Compound & Case & Theory & Remark & Result \\
\hline
amorphous In-Ga-Zn oxide (In:Ga:Zn = 5:1:3) & O atom (bonded to 1 In and 3 Zn; to 2 In and 2 Zn without the defect; 3.39 Å from the defect) at interstitial H (charge -1; as a hydroxyl; nearest metals Zn at 2.4 Å, Zn at 2.5 Å, In at 2.5 Å, In at 2.9 Å and In at 3.3 Å) & DFT (r2SCAN) & not checked against measurements; a learned potential made the glass; it may ionize in a larger cell; metals trap two of the electrons, and in HSE06 such forms are almost never as stable as charge +1; includes a lasting rearrangement of the glass; without the cell's charged background, about 0.2 eV higher per unit of positive charge; with the core hole its sign may differ & initial-state O 1s binding-energy shift (relative to its element's mean in the defect-free film) 0.02 eV; initial-state O 1s binding-energy shift (relative to the same atom without the defect) -0.04 eV \\
amorphous oxide with a metal composition of In:Ga:Zn = 3:1:2 & O atom (bonded to 1 In, 1 Ga and 1 Zn; 2.87 Å from the defect) at an O vacancy holding one H (charge +1; as H on metal; the missing O was bonded to 1 In and 3 Zn; nearest metals Zn at 2.0 Å, In at 2.1 Å, Zn at 2.4 Å, Zn at 2.5 Å and Zn at 3.4 Å) & DFT (r2SCAN) & not checked against measurements; a learned potential made the glass; without the cell's charged background, about 0.2 eV higher per unit of positive charge; with the core hole its sign may differ & initial-state O 1s binding-energy shift (relative to its element's mean in the defect-free film) 0.15 eV; initial-state O 1s binding-energy shift (relative to the same atom without the defect) 0.23 eV \\
amorphous oxide with a metal composition of In:Ga:Zn = 2:1:1 & O atom (bonded to 2 In and 1 Ga; 3.15 Å from the defect) at an O vacancy holding one H (charge -1; as H on metal; the missing O was bonded to 3 In and 1 Zn; nearest metals Zn at 1.9 Å, In at 2.2 Å, In at 2.2 Å, In at 2.8 Å and Zn at 3.5 Å) & DFT (r2SCAN) & not checked against measurements; a learned potential made the glass; it may ionize in a larger cell; metals trap two of the electrons, and in HSE06 such forms are almost never as stable as charge +1; without the cell's charged background, about 0.2 eV higher per unit of positive charge; with the core hole its sign may differ & initial-state O 1s binding-energy shift (relative to its element's mean in the defect-free film) -0.16 eV; initial-state O 1s binding-energy shift (relative to the same atom without the defect) 0.04 eV \\
amorphous InGaZnO4 (cooled at 3 K/ps) & O atom (bonded to 1 In, 1 Ga and 1 Zn; 3.84 Å from the defect) at an O vacancy holding two H (charge +2; as one H on metal and a hydroxyl; the missing O was bonded to 1 In, 1 Ga and 1 Zn; nearest metals In at 2.0 Å, Ga at 2.0 Å, Zn at 2.5 Å, Zn at 2.9 Å and Ga at 2.9 Å) & DFT (r2SCAN) & not checked against measurements; a learned potential made the glass; without the cell's charged background, about 0.2 eV higher per unit of positive charge; with the core hole its sign may differ & initial-state O 1s binding-energy shift (relative to its element's mean in the defect-free film) -0.35 eV; initial-state O 1s binding-energy shift (relative to the same atom without the defect) 0.07 eV \\
amorphous oxide with a metal composition of In:Ga:Zn = 10:1:1 & O atom (bonded to 4 In; 3.53 Å from the defect) at an O vacancy holding two H (charge +2; as one H on metal and a hydroxyl; the missing O was bonded to 2 In, 1 Ga and 1 Zn; nearest metals In at 2.1 Å, Zn at 2.2 Å, In at 2.2 Å, Ga at 2.4 Å and Ga at 3.7 Å) & DFT (r2SCAN) & not checked against measurements; a learned potential made the glass; without the cell's charged background, about 0.2 eV higher per unit of positive charge; with the core hole its sign may differ & initial-state O 1s binding-energy shift (relative to its element's mean in the defect-free film) -0.12 eV; initial-state O 1s binding-energy shift (relative to the same atom without the defect) 0.26 eV \\
amorphous In-Ga-Zn oxide (In:Ga:Zn = 2:3:1) & O atom (bonded to 1 In and 2 Ga; 3.56 Å from the defect) at interstitial H (charge -1; as a hydroxyl; nearest metals Ga at 2.5 Å, Ga at 2.7 Å, In at 2.8 Å, In at 3.0 Å and Ga at 3.2 Å) & DFT (r2SCAN) & not checked against measurements; a learned potential made the glass; it may ionize in a larger cell; metals trap two of the electrons, and in HSE06 such forms are almost never as stable as charge +1; without the cell's charged background, about 0.2 eV higher per unit of positive charge; with the core hole its sign may differ & initial-state O 1s binding-energy shift (relative to its element's mean in the defect-free film) -0.48 eV; initial-state O 1s binding-energy shift (relative to the same atom without the defect) -0.02 eV \\
amorphous ternary oxide containing indium and gallium in a mole ratio of 3 to 1 & O atom (bonded to 2 In and 1 Ga; 3.17 Å from the defect) at interstitial H (charge -1; as H on metal; nearest metals In at 1.9 Å, In at 2.0 Å, In at 3.2 Å, In at 3.4 Å and In at 3.5 Å) & DFT (r2SCAN) & not checked against measurements; a learned potential made the glass; usually not the lowest form at this charge; without the cell's charged background, about 0.2 eV higher per unit of positive charge; with the core hole its sign may differ & initial-state O 1s binding-energy shift (relative to its element's mean in the defect-free film) -0.40 eV; initial-state O 1s binding-energy shift (relative to the same atom without the defect) -0.04 eV \\
amorphous ternary oxide containing indium and zinc in a mole ratio of 1 to 3 & O atom (bonded to 2 In and 2 Zn; 3.49 Å from the defect) at interstitial H (charge -1; as a hydroxyl; nearest metals Zn at 2.2 Å, Zn at 2.3 Å, In at 2.5 Å, In at 2.6 Å and In at 2.6 Å) & DFT (r2SCAN) & not checked against measurements; a learned potential made the glass; it may ionize in a larger cell; metals trap two of the electrons, and in HSE06 such forms are almost never as stable as charge +1; includes a lasting rearrangement of the glass; without the cell's charged background, about 0.2 eV higher per unit of positive charge; with the core hole its sign may differ & initial-state O 1s binding-energy shift (relative to its element's mean in the defect-free film) 0.28 eV; initial-state O 1s binding-energy shift (relative to the same atom without the defect) -0.17 eV \\
amorphous oxide with a metal composition of In:Ga:Zn = 5:1:6 & O atom (neighbours Zn at 1.99 Å (which has 4 O), Zn at 2.05 Å (4 O), In at 2.12 Å (5 O), In at 2.20 Å (6 O)), defect-free, quenched sample 1 & DFT (r2SCAN) & not checked against measurements; a learned potential made the glass & initial-state O 1s binding-energy shift (relative to its element's mean in the defect-free film) 0.23 eV \\
amorphous ternary oxide containing indium and gallium in a mole ratio of 1 to 1 & O atom (bonded to 1 In and 2 Ga; 3.48 Å from the defect) at an O vacancy (charge 0; the missing O was bonded to 1 In and 2 Ga; nearest metals Ga at 1.7 Å, Ga at 1.7 Å, In at 2.5 Å, In at 2.9 Å and Ga at 3.2 Å) & DFT (r2SCAN) & not checked against measurements; a learned potential made the glass; with the core hole its sign may differ & initial-state O 1s binding-energy shift (relative to its element's mean in the defect-free film) -0.47 eV; initial-state O 1s binding-energy shift (relative to the same atom without the defect) 0.00 eV \\
amorphous oxide with a metal composition of In:Ga:Zn = 1:2:1 & O atom (bonded to 1 In, 1 Ga and 1 Zn; 3.84 Å from the defect) at interstitial H (charge -1; as a hydroxyl; nearest metals Ga at 2.5 Å, Ga at 2.6 Å, Ga at 2.9 Å, Ga at 3.0 Å and Zn at 3.2 Å) & DFT (r2SCAN) & not checked against measurements; a learned potential made the glass; metals trap two of the electrons, and in HSE06 such forms are almost never as stable as charge +1; without the cell's charged background, about 0.2 eV higher per unit of positive charge; with the core hole its sign may differ & initial-state O 1s binding-energy shift (relative to its element's mean in the defect-free film) -0.23 eV; initial-state O 1s binding-energy shift (relative to the same atom without the defect) -0.01 eV \\
amorphous oxide with a metal composition of In:Ga:Zn = 4:2:3 & O atom (bonded to 2 In and 2 Zn; 3.52 Å from the defect) at an O vacancy (charge 0; the missing O was bonded to 3 In and 1 Zn; nearest metals In at 1.8 Å, Zn at 1.8 Å, In at 2.5 Å, In at 3.1 Å and Zn at 3.6 Å) & DFT (r2SCAN) & not checked against measurements; a learned potential made the glass; with the core hole its sign may differ & initial-state O 1s binding-energy shift (relative to its element's mean in the defect-free film) 0.14 eV; initial-state O 1s binding-energy shift (relative to the same atom without the defect) -0.08 eV \\
amorphous oxide with a metal composition of In:Ga:Zn = 1:1:2 & O atom (bonded to 2 In, 1 Ga and 1 Zn; 3.96 Å from the defect) at interstitial H (charge +1; as a hydroxyl; nearest metals Ga at 2.3 Å, Zn at 2.4 Å, Zn at 2.5 Å, Zn at 2.6 Å and In at 3.1 Å) & DFT (r2SCAN) & not checked against measurements; a learned potential made the glass; without the cell's charged background, about 0.2 eV higher per unit of positive charge; with the core hole its sign may differ & initial-state O 1s binding-energy shift (relative to its element's mean in the defect-free film) -0.43 eV; initial-state O 1s binding-energy shift (relative to the same atom without the defect) 0.16 eV \\
amorphous ternary oxide containing gallium and zinc in a mole ratio of 5 to 1 & O atom (neighbours Ga at 1.81 Å (which has 4 O), Ga at 1.86 Å (5 O), Ga at 2.29 Å (4 O); 2.44 Å from the defect) at interstitial H (charge -1; as H on metal; nearest metals Zn at 1.7 Å, Ga at 1.7 Å, Zn at 3.1 Å, Ga at 3.2 Å and Zn at 3.2 Å) & DFT (r2SCAN) & not checked against measurements; a learned potential made the glass; usually not the lowest form at this charge; includes a lasting rearrangement of the glass; without the cell's charged background, about 0.2 eV higher per unit of positive charge; with the core hole its sign may differ & initial-state O 1s binding-energy shift (relative to its element's mean in the defect-free film) -0.44 eV; initial-state O 1s binding-energy shift (relative to the same atom without the defect) -0.87 eV \\
amorphous oxide with a metal composition of In:Ga:Zn = 1:3:2 & O atom (bonded to 1 In and 3 Zn; 3.34 Å from the defect) at an O vacancy holding two H (charge +2; as one H on metal and a hydroxyl; the missing O was bonded to 2 In, 1 Ga and 1 Zn; nearest metals Ga at 1.7 Å, In at 2.2 Å, Zn at 2.6 Å, In at 2.7 Å and Ga at 3.7 Å) & DFT (r2SCAN) & not checked against measurements; a learned potential made the glass; without the cell's charged background, about 0.2 eV higher per unit of positive charge; with the core hole its sign may differ & initial-state O 1s binding-energy shift (relative to its element's mean in the defect-free film) -0.39 eV; initial-state O 1s binding-energy shift (relative to the same atom without the defect) 0.11 eV \\
amorphous In-Ga-Zn oxide (In:Ga:Zn = 1:4:1) & O atom (bonded to 1 In, 1 Ga and 1 Zn; 3.36 Å from the defect) at an O vacancy (charge 0; the missing O was bonded to 1 In and 2 Ga; nearest metals In at 1.1 Å, Ga at 1.5 Å, Ga at 3.2 Å, Ga at 3.3 Å and Ga at 3.4 Å) & DFT (r2SCAN) & not checked against measurements; a learned potential made the glass; includes a lasting rearrangement of the glass; with the core hole its sign may differ & initial-state O 1s binding-energy shift (relative to its element's mean in the defect-free film) -0.20 eV; initial-state O 1s binding-energy shift (relative to the same atom without the defect) 0.11 eV \\
amorphous ternary oxide containing gallium and zinc in a mole ratio of 1 to 1 & O atom (bonded to 3 Ga; 3.09 Å from the defect) at interstitial H (charge +1; as a hydroxyl; nearest metals Ga at 2.4 Å, Ga at 2.4 Å, Ga at 2.9 Å, Ga at 3.1 Å and Ga at 3.7 Å) & DFT (r2SCAN) & not checked against measurements; a learned potential made the glass; without the cell's charged background, about 0.2 eV higher per unit of positive charge; with the core hole its sign may differ & initial-state O 1s binding-energy shift (relative to its element's mean in the defect-free film) 0.78 eV; initial-state O 1s binding-energy shift (relative to the same atom without the defect) 0.00 eV \\
amorphous oxide with a metal composition of In:Ga:Zn = 4:1:1 & O atom (of a hydroxyl; neighbours Zn at 2.02 Å (which has 4 O), In at 2.25 Å (5 O), In at 2.40 Å (5 O); H at 0.992 Å; 0.99 Å from the defect) at interstitial H (charge +1; as a hydroxyl; nearest metals Zn at 2.5 Å, In at 2.6 Å, Ga at 2.6 Å, In at 2.7 Å and In at 3.0 Å) & DFT (r2SCAN) & not checked against measurements; a learned potential made the glass; without the cell's charged background, about 0.2 eV higher per unit of positive charge; with the core hole its sign may differ & initial-state O 1s binding-energy shift (relative to its element's mean in the defect-free film) 0.88 eV; initial-state O 1s binding-energy shift (relative to the same atom without the defect) 0.85 eV \\
amorphous ternary oxide containing gallium and zinc in a mole ratio of 1 to 5 & O atom (bonded to 1 Ga and 2 Zn; 2.90 Å from the defect) (the higher in shift of 2 such) at an O vacancy holding one H (charge -1; as H on metal; the missing O was bonded to 1 Ga and 2 Zn; nearest metals Zn at 1.8 Å, Zn at 2.1 Å, Zn at 2.7 Å, Zn at 2.7 Å and Ga at 2.9 Å) & DFT (r2SCAN) & not checked against measurements; a learned potential made the glass; metals trap two of the electrons, and in HSE06 such forms are almost never as stable as charge +1; without the cell's charged background, about 0.2 eV higher per unit of positive charge; with the core hole its sign may differ & initial-state O 1s binding-energy shift (relative to its element's mean in the defect-free film) -0.34 eV; initial-state O 1s binding-energy shift (relative to the same atom without the defect) 0.29 eV \\
amorphous Ga-Zn oxide (Ga:Zn = 2:1) & O atom (bonded to 2 Ga and 1 Zn; 3.79 Å from the defect) at interstitial H (charge +1; as a hydroxyl; nearest metals Zn at 2.3 Å, Ga at 2.4 Å, Zn at 2.6 Å, Zn at 2.8 Å and Ga at 3.1 Å) & DFT (r2SCAN) & not checked against measurements; a learned potential made the glass; without the cell's charged background, about 0.2 eV higher per unit of positive charge; with the core hole its sign may differ & initial-state O 1s binding-energy shift (relative to its element's mean in the defect-free film) -0.20 eV; initial-state O 1s binding-energy shift (relative to the same atom without the defect) 0.29 eV \\
amorphous oxide with a metal composition of In:Ga:Zn = 1:3:6 & O atom (bonded to 1 In, 1 Ga and 1 Zn; 3.56 Å from the defect) at interstitial H (charge +1; as a hydroxyl; nearest metals Zn at 2.5 Å, Zn at 2.5 Å, In at 2.7 Å, Ga at 2.9 Å and Zn at 3.0 Å) & DFT (r2SCAN) & not checked against measurements; a learned potential made the glass; the structure isn't a minimum in HSE06; without the cell's charged background, about 0.2 eV higher per unit of positive charge; with the core hole its sign may differ & initial-state O 1s binding-energy shift (relative to its element's mean in the defect-free film) 0.26 eV; initial-state O 1s binding-energy shift (relative to the same atom without the defect) 0.04 eV \\
amorphous In-Ga-Zn oxide (In:Ga:Zn = 2:2:1) & O atom (bonded to 1 In and 2 Ga; 3.26 Å from the defect) at interstitial H (charge +1; as a hydroxyl; nearest metals Ga at 2.5 Å, In at 2.7 Å, Ga at 2.8 Å, Zn at 2.8 Å and In at 2.9 Å) & DFT (r2SCAN) & not checked against measurements; a learned potential made the glass; without the cell's charged background, about 0.2 eV higher per unit of positive charge; with the core hole its sign may differ & initial-state O 1s binding-energy shift (relative to its element's mean in the defect-free film) 0.31 eV; initial-state O 1s binding-energy shift (relative to the same atom without the defect) 0.07 eV \\
amorphous ternary oxide containing indium and zinc in a mole ratio of 1 to 1 & O atom (bonded to 2 In and 2 Zn; 3.89 Å from the defect) at interstitial H (charge +1; as a hydroxyl; nearest metals Zn at 2.5 Å, Zn at 2.6 Å, Zn at 2.6 Å, Zn at 2.7 Å and Zn at 2.7 Å) & DFT (r2SCAN) & not checked against measurements; a learned potential made the glass; the structure isn't a minimum in HSE06; includes a lasting rearrangement of the glass; without the cell's charged background, about 0.2 eV higher per unit of positive charge; with the core hole its sign may differ & initial-state O 1s binding-energy shift (relative to its element's mean in the defect-free film) 0.11 eV; initial-state O 1s binding-energy shift (relative to the same atom without the defect) -0.04 eV \\
amorphous oxide with a metal composition of In:Ga:Zn = 2:1:2 & O atom (bonded to 2 In and 2 Zn; 3.76 Å from the defect) at interstitial H (charge +1; as a hydroxyl; nearest metals Ga at 2.3 Å, Ga at 2.5 Å, Zn at 2.7 Å, Ga at 3.3 Å and In at 3.3 Å) & DFT (r2SCAN) & not checked against measurements; a learned potential made the glass; includes a lasting rearrangement of the glass; without the cell's charged background, about 0.2 eV higher per unit of positive charge; with the core hole its sign may differ & initial-state O 1s binding-energy shift (relative to its element's mean in the defect-free film) 0.15 eV; initial-state O 1s binding-energy shift (relative to the same atom without the defect) 0.11 eV \\
amorphous In-Ga oxide (In:Ga = 1:2) & O atom (bonded to 1 In and 2 Ga; 2.75 Å from the defect) at an O vacancy (charge 0; the missing O was bonded to 2 In and 2 Ga; nearest metals Ga at 1.5 Å, In at 1.9 Å, In at 2.3 Å, Ga at 2.5 Å and Ga at 3.4 Å) & DFT (r2SCAN) & not checked against measurements; a learned potential made the glass; with the core hole its sign may differ & initial-state O 1s binding-energy shift (relative to its element's mean in the defect-free film) -0.07 eV; initial-state O 1s binding-energy shift (relative to the same atom without the defect) -0.07 eV \\
amorphous ternary oxide containing indium and zinc in a mole ratio of 5 to 1 & O atom (bonded to 3 In and 1 Zn; 3.33 Å from the defect) at interstitial H (charge +1; as a hydroxyl; nearest metals In at 2.6 Å, In at 2.7 Å, In at 2.7 Å, In at 2.8 Å and In at 3.0 Å) & DFT (r2SCAN) & not checked against measurements; a learned potential made the glass; without the cell's charged background, about 0.2 eV higher per unit of positive charge; with the core hole its sign may differ & initial-state O 1s binding-energy shift (relative to its element's mean in the defect-free film) 0.30 eV; initial-state O 1s binding-energy shift (relative to the same atom without the defect) 0.11 eV \\